DFT results

- parallel-oriented MoS2 bilayer during a lateral shift of its top layer from AbA BcB to AbA CaC stacking, biaxially strained by -4%, stacking written from the bottom layer up, anion sites capitalized: LDA (remark: not checked against measurements) formation energy of a shear domain wall within the FK model 1.160 eV/nm, γDW (tensile, Frenkel-Kontorova) 1.844 eV/nm, Frenkel–Kontorova width of a tensile-type domain wall 6.71 nm
- a bilayer of α-In2Se3 (fourfold side up) on α-In2Se3 (fourfold side down) sliding from AbBcA BaCcB to AbBcA CbAaC stacking, at +4% biaxial strain, sites lettered from the bottom, anions in capitals: LDA (remark: not checked against measurements; rough, as the gap is nearly or fully closed) formation energy of a shear domain wall within the FK model 0.767 eV/nm, γDW (tensile, Frenkel-Kontorova) 1.359 eV/nm, Frenkel–Kontorova width of a tensile-type domain wall 4.64 nm
- antiparallel BL SnS2 in the AbC AcB → AbC BaC sliding transition, out-of-plane pressure of 8 GPa, stacking labeled bottom to top, anions in uppercase: rev-vdW-DF2 (remark: not checked against measurements; sensitive to the choice of valence shells) formation energy of a shear domain wall within the FK model 1.606 eV/nm, γDW (tensile, Frenkel-Kontorova) 2.600 eV/nm, Frenkel–Kontorova width of a tensile-type domain wall 2.54 nm
- antiparallel BL PtSe2 in the AbC AcB → AbC BaC sliding transition, out-of-plane pressure of 2 GPa, stacking labeled bottom to top, anions in uppercase: optB86b-vdW (remark: not checked against measurements; sensitive to the choice of valence shells) formation energy of a shear domain wall within the FK model 1.174 eV/nm, γDW (tensile, Frenkel-Kontorova) 1.958 eV/nm, Frenkel–Kontorova width of a tensile-type domain wall 3.50 nm
- antiparallel BL ZrSe2 in the AbC AcB → AbC BaC sliding transition, registry given bottom first, anions in caps: LDA (remark: not checked against measurements; rough, as the gap is nearly or fully closed) formation energy of a shear domain wall within the FK model 0.605 eV/nm, γDW (tensile, Frenkel-Kontorova) 0.952 eV/nm, Frenkel–Kontorova width of a tensile-type domain wall 7.07 nm
- a parallel bilayer of H-MoTe2 sliding from AbA BcB to AbA CaC stacking, at +4% biaxial strain, sites lettered from the bottom, anions in capitals: rev-vdW-DF2 (remark: not checked against measurements; sensitive to the choice of valence shells) formation energy of a shear domain wall within the FK model 0.861 eV/nm, γDW (tensile, Frenkel-Kontorova) 1.403 eV/nm, Frenkel–Kontorova width of a tensile-type domain wall 4.37 nm
- parallel-oriented MoSe2 bilayer during a lateral shift of its top layer from AbA BcB to AbA CaC stacking, biaxially strained by +2%, stacking written from the bottom layer up, anion sites capitalized: r²SCAN+rVV10 (remark: not checked against measurements) formation energy of a shear domain wall within the FK model 0.842 eV/nm, γDW (tensile, Frenkel-Kontorova) 1.366 eV/nm, Frenkel–Kontorova width of a tensile-type domain wall 6.05 nm
- antiparallel BL HfS2 in the AbC AcB → AbC BaC sliding transition, biaxially strained by -2%, stacking written from the bottom layer up, anion sites capitalized: r²SCAN+rVV10 (remark: not checked against measurements) formation energy of a shear domain wall within the FK model 0.694 eV/nm, γDW (tensile, Frenkel-Kontorova) 1.102 eV/nm, Frenkel–Kontorova width of a tensile-type domain wall 8.04 nm
- parallel-oriented WSe2 bilayer during a lateral shift of its top layer from AbA BcB to AbA CaC stacking, out-of-plane pressure of 1 GPa, stacking labeled bottom to top, anions in uppercase: rev-vdW-DF2 (remark: not checked against measurements; sensitive to the choice of valence shells) formation energy of a shear domain wall within the FK model 1.124 eV/nm, γDW (tensile, Frenkel-Kontorova) 1.757 eV/nm, Frenkel–Kontorova width of a tensile-type domain wall 5.37 nm
- a parallel bilayer of BN sliding from Ab Bc to Ab Ca stacking, under a vertical pressure of 2 GPa, sites lettered from the bottom, anions in capitals: rev-vdW-DF2 (remark: not checked against measurements; sensitive to the choice of valence shells) formation energy of a shear domain wall within the FK model 0.887 eV/nm, γDW (tensile, Frenkel-Kontorova) 1.420 eV/nm, Frenkel–Kontorova width of a tensile-type domain wall 8.81 nm